Computed values

amorphous Si3N4 with 4.3×10¹⁴ cm⁻² NH2 and 4.3×10¹⁴ cm⁻² NH, reaction [C4H7O2]* + Ru(tmm)(CO)3 → [C4H7O2]Ru(tmm)(CO)2* + CO (Ru(tmm)(CO)3 = tricarbonyl(trimethylenemethane)ruthenium) at a full inhibitor layer of butanoic acid (bound by nPrCOOH + NH2* → C4H7O2* + NH3; 4.3 per nm²), 1.16 nm² supercell, gas pressure 10 Pa by transition-state theory on optB88-vdW//r2SCAN+rVV10 (remark: not checked against measurements; its edge-sharing tetrahedra may be unusually reactive; one patch of a glass that a learned potential made; the slab has a lower form; with estimated vibrations) → log10 of the site-normalized net reaction rate in s⁻¹ at 150 °C, with competing channels neglected -18.7, log10 of the site-normalized net reaction rate in s⁻¹ at 250 °C, with competing channels neglected -15.2, log10 of the site-normalized net reaction rate in s⁻¹ at 350 °C, with competing channels neglected -12.8
surface reaction SiClF3* → SiClF2* + F* on the Si-terminated PtSi(011) surface (axes b < a < c) by rev-vdW-DF2 (remark: not checked against measurements) → ΔE of reaction with adsorbates at infinite separation -1.14 eV
OH-terminated m-HfO2(-111) (terminal OH: 2.3 nm⁻², bridging OH: 2.3 nm⁻²), surface O atom (bonded to 3 Hf, and to Hf of the adsorbate; 1.1 Å below the adsorbate-free surface's top heavy atom) beside the adsorbed product of the step O-Hf(C5H5)(NMe2)2* + O3 → O-Hf(C5H5)(NMe2)(NMeCH2-OOOH)* (earlier: HfCp(NMe2)3 binds at O-H and loses NMe2 as HNMe2), adsorbed at an areal density of 0.76/nm² by r2SCAN+rVV10 (remark: the product may have lower forms) → smallest bonded O–Hf distance 2.21 Å, largest bond length d(O–Hf) 2.31 Å, O–Hf bond length to the adsorbate 2.19 Å
Me2S adsorbed on bare Cu(111), non-dissociative adsorption, θ = 1.14 nm⁻² by r2SCAN+rVV10 → Q_Bader(adsorbate), net 0.09 e, change in work function on adsorption (ΔΦ) -1.18 eV
RhCl(PF3)2 adsorbed on NH-precovered Rh(111) with 3.8 NH per nm², surface cell area 1.57 nm² by optB88-vdW//rev-vdW-DF2 (remark: the same calculation in rev-vdW-DF2 missed its lab check on clean surfaces; it may split as it lands) → binding energy to the surface (negative if bound) -3.43 eV, ΔΔE_ads vs. clean surface (positive = weaker binding) -0.04 eV
cod adsorbed on Ru(0001), cod: 1,5-cyclooctadiene by rev-vdW-DF2 (remark: this method missed its lab check) → binding energy to the surface (negative if bound) -2.36 eV, reaction energy of formation from gaseous CH4 and gaseous H2 5.82 eV
T-phase (P4mm) PbTiO3 (001) layer between two grounded Pt (001) contacts, 9 cation planes thick, ending in PbO, fcc Pt strained to fit the film, abrupt single-domain model by RPBE on r2SCAN+rVV10 geometries (remark: the same calculation in r2SCAN+rVV10 missed its lab check; the film is so thin that its interfaces distort its middle; includes any change in the interface's bonding) → Δφ_Bn on switching P from pointing toward the electrode to pointing away from it 0.27 eV
Al on Hf's site in a stack of monoclinic HfO2(010) between W(110) electrodes with 5.6 more O per nm², 3.0 Å from the electrode's outer plane at interface 1, in the monoclinic HfO2, at a site bonded to 6 O, 9.4×10¹³ per cm² by DFT-r2SCAN (remark: one site in one model; not checked against measurements) → E^f with the electron chemical potential at the electrode Fermi level, referred to elemental fcc Al and hcp Hf 1.83 eV
fluorinated silica glass (SiOF) at 7 at.% F (simulated as Si36F8O68), reaction Si-F + HF → Si-F + HF of one molecule with one Si-F bond, one site selected for low final-state energy, d(Si–F) = 1.59 Å, attacked Si with 1 F and 3 O neighbors, leaving F with 1 Si by PBE0-D3(BJ) on r2SCAN+rVV10 geometries (remark: the same calculation in r2SCAN+rVV10 missed its lab check on reaction energies; the glass is a bond-switching model; an exchange, so it measures only a rearrangement of the glass) → energy change on reaction (starting from the free gas and the empty glass, by-product lost to the gas phase, negative if energetically favoured) 0.00 eV
aqueous equilibrium [Ag(CN)(H2O)2] + CN⁻ ⇌ [Ag(CN)2]⁻ + 2 H2O, ligand, in any protonation state: cyanide by PBE0-D3(BJ)/SMD//B3LYP-D4 with no outer waters (remark: the same calculation in ωB97M-V/SMD missed its lab check; the method's mean absolute error on like measurements is 8.8 log units) → log10 of the complex formation constant at 25 °C 18.5
polar orthorhombic (Pca21) ZrO2, (011) film at -1% biaxial strain by r2SCAN+rVV10 → Bader charge of Zr (average) 2.69 e, Bader charge of O (average) -1.35 e
interstitial oxygen in amorphous indium gallium oxide (In:Ga = 2:1), at a site where it rests at charge 0 as a peroxide ion, with O bonded to Ga at 1.96 Å, Ga at 2.23 Å, and O bonded to Ga at 1.96 Å, In at 2.28 Å, Fermi level at the conduction band minimum, against ½O2 by DFT-r2SCAN (remark: a learned potential made the glass; not checked against measurements, and a related check on crystals missed; a single hole may be bound too weakly; one site in one model) → charged-state formation energy (q = -1) 0.51 eV
clean copper (111) versus OH-terminated amorphous HfO2 (6.7 OH/nm²), initial uptake of (cyclopentadienyl)tris(dimethylamido)hafnium after the inhibitor 2,2,6,6-tetramethyl-3,5-heptanedione (enol) (100 Pa; a full layer wherever it stays), precursor gas at 10 Pa by transition-state theory on optB88-vdW//r2SCAN+rVV10 (no better than guessing on published processes) (remark: r2SCAN+rVV10 missed its lab check on sticking probabilities; first steps on ideal surfaces, not a film's selectivity; one patch of a glass that a learned potential made; this approach missed its lab check on selectivity; uptake on Cu(111) is rough) → orders of magnitude by which uptake on Cu(111) is faster than on HfO2 at 150 °C 48.6, orders of magnitude by which uptake on Cu(111) is faster than on HfO2 at 250 °C 40.1
AlMe2(OiPr) adsorbed on dried amorphous SiO2, with strained, exposed Si and 1.4 free OH per nm², non-dissociative adsorption, θ = 0.69 nm⁻² by r2SCAN+rVV10 (remark: one small patch, and a learned potential made the glass; the surface is metastable, as it has a lower form; at best metastable, as a reacted form is lower in r2SCAN+rVV10) → deformation energy of the substrate 1.98 eV, deformation energy of the adsorbate 0.92 eV, interaction energy of the deformed adsorbate and surface -5.29 eV, nonlocal dispersion component of E_ads -0.45 eV
the reaction 8 Al(CH3CH(CH2)CH3)3(g) + 1/2 [Ta(CH3O)5]2(g) → Al3Ta(s) + 5 Al(CH3CH(CH2)CH3)2(CH3O)(g) + 14 CH3C(CH2)CH3(g) + 7 H2(g) by ωB97M-V with measured sublimation enthalpies and rev-vdW-DF2's formation energy of the solid (remark: this method missed its lab check) → Δ_rH(298 K) 8.43 eV
TiN(111) slab capped by a complete O plane in place of the next N plane, with one O–H bond per three capping O atoms, O atom (bonded to C, and to Ti of the surface; accepting an H bond from O) of intact adsorbed hexafluoroacetylacetone (enol), adsorbed at an areal density of 1.08/nm² by PBEsol ΔSCF on r2SCAN+rVV10 geometries (remark: not checked against measurements; an idealized termination; a bond of the surface opens) → core-level O 1s binding-energy shift (relative to O bonded to C in gaseous Hhfac, after adding the adsorbate-free surface's work function) -3.79 eV
the reaction Al(C2H5)3F* + TiF3* → Al(C2H5)2F* + Ti(C2H5)F3* on Al-terminated γ-TiAl(110) by rev-vdW-DF2 → length of the breaking Al-C bond in the transition state 3.18 Å, forming C-Ti bond distance at the TS 2.17 Å, transition-state imaginary-mode wavenumber with immobile slab atoms, sign dropped 70 1/cm, net Bader charge on the adsorbate in the activated complex -1.51 e, zero-point energy correction to the forward activation energy 0.02 eV
a Ga dangling bond (backed by two As and one O) near the interface of Al2O3 on cation-terminated In0.5Ga0.5As(001), 0.5 Å into the In0.5Ga0.5As from interface 2, the lower cation-terminated (001) face of In0.5Ga0.5As against Al2O3, total charge 0, reaction: Ga• + H2 → Ga-H + H by r2SCAN + harmonic transition-state theory (remark: one path at one site in one model; the released atom ends up bonded, not free; the end is hardly a minimum; only H's modes are counted; no tunnelling; not checked against measurements) → hydrogen-to-deuterium isotope effect on the backward reaction rate at 125 °C 1.8, hydrogen-to-deuterium isotope effect on the backward reaction rate at 400 °C 1.6
low-density non-crystalline InGaZnO4 (mass density 5.24 g/cm³), Ga atom (bonded to 4 O at 1.85 to 1.88 Å), quenched structure 1, no defects by LAK on r2SCAN geometries (remark: such values missed their lab check; a learned potential made the glass) → ⁷¹Ga QCC (C_Q) 4.7 MHz
amorphous MoO3 slab model of molybdenum native oxide with 4.1 OH/nm² compared to an amorphous SiO2 slab with 4.1 OH/nm², initial uptake of Hf(NO3)4 with no inhibitor, precursor gas at 10 Pa by transition-state theory on rev-vdW-DF2//r2SCAN+rVV10 (no better than guessing on published processes) (remark: this method missed its lab check on sticking probabilities; first steps on ideal surfaces, not a film's selectivity; one patch of a glass that a learned potential made; the slab has a lower form; this approach missed its lab check on selectivity) → decimal log of the ratio of uptake rates on oxidized Mo and on SiO2 at 150 °C 4.6, decimal log of the ratio of uptake rates on oxidized Mo and on SiO2 at 250 °C 4.4, decimal log of the ratio of uptake rates on oxidized Mo and on SiO2 at 350 °C 3.9
gas-phase dissociative ionization e⁻ + NbEtCl4 → NbEtCl3⁺ + Cl + 2 e⁻ by PBE0-D3(BJ)//ωB97X-D3(BJ) (remark: not checked against measurements) → thermodynamic energy threshold E_thr at 0 K 10.39 eV
substitutional Ga at the Σ5(210)[001] symmetric tilt grain boundary in fcc Al, GB area per Ga atom 0.18 nm², pulled perpendicular to the GB at 0 K with Poisson contraction suppressed, GBs spaced 15 Å apart in a 32-site bicrystal of minimum transverse size 4.0 Å, strain referred to the length L_0 of the pure bicrystal by DFT-r2SCAN (remark: not fully relaxed) → largest void radius at 15% strain (measured to the nearest nucleus) 3.2 Å, largest lateral slip between neighbouring atoms (at 15% strain) 2.8 Å
the (103)[010] symmetric tilt grain boundary in C11b MoSi2 by DFT-PBEsol (remark: not checked against measurements) → γ_GB 0.746 J m-2
single Ag-for-Al substitution 4.9 Å under the mixed Al–Sc termination of Al3Sc(111) by BEEF-vdW on rescaled rev-vdW-DF2 geometries (remark: the same calculation in rev-vdW-DF2 missed its lab check on pure metals) → substitutional energy of Ag at the Al site (μ_Ag and μ_Al from the pure solids) 0.45 eV